compound & system & method & remark & d(N–Cu) of the new bond in the product [angstrom] \\
\hline
(110) facet of CuCl & ligand transfer Cl* + H(Me2amd) → Me2amd* + HCl (Me2amd = N,N'-dimethylacetamidinate), which hands Me2amd to a top Cu atom (originally bonded to 3 Cl), 1.60 nm² supercell & r2SCAN+rVV10 & the product has a lower form; the whole slab distorted, so it may not be the real surface & 1.98 \\